Pt2Pd3 (space group I4/mmm) by r2SCAN-L -> formation energy 0.0 eV/atom
orthorhombic TaMoGe2Si2 (space group Amm2, no. 38) by mBEEF -> formation energy -0.2 eV/atom
trigonal scandium silver selenide ScAgSe2 (space group P3m1, no. 156) by HSE06 -> formation energy -1.3 eV/atom
In2AlBP4 (space group Amm2) by r2SCAN -> formation energy -0.2 eV/atom
hexagonal tantalum niobium nitride TaNb2N3 (space group P6_3mc, no. 186) by PBEsol -> formation energy -0.9 eV/atom
CdIn2HfO6 (space group R3) by HSE06 (remark: doubtful: it includes the strain energy of another functional's geometry) -> formation energy -2.1 eV/atom
rhombohedral silver copper bromide AgCuBr6 (space group R-3, no. 148) by HSE06 (remark: doubtful: a missing or small moment may come from starting with too little spin, or none) -> formation energy 0.0 eV/atom
Sc2AsPO6 (space group R3m) by MS-B86bl -> formation energy -2.4 eV/atom
tetragonal Ba4SbTe2I (space group I4/mmm, no. 139) by PET-OMAD-S (machine-learned potential) -> formation energy -1.6 eV/atom
rhombohedral Cd2Zn3S3Se2 (space group R3m, no. 160) by AM05 -> formation energy -0.6 eV/atom
kiddcreekite (Cu6SnWS8) by r2SCAN -> formation energy -0.5 eV/atom
Nb3V3Al2 (space group I4mm) by r2SCAN -> formation energy -0.1 eV/atom
tetragonal Zr-Li-Zn compound Zr4LiZn3 (space group P4/mmm, no. 123) by HSE06 (remark: doubtful: it includes the strain energy of another functional's geometry) -> formation energy -0.1 eV/atom
cubic V-Pt-Ga compound VPtGa (space group F-43m, no. 216) by vdW-DF3-opt1 -> formation energy -0.4 eV/atom
trigonal lithium hexafluorogermanate (Li2GeF6) (space group P-31m, no. 162) by r2SCAN -> formation energy -3.0 eV/atom
SrCo3AlGa (space group P63/mmc) by vdW-DF (remark: doubtful: it includes the strain energy of another functional's geometry) -> formation energy -0.2 eV/atom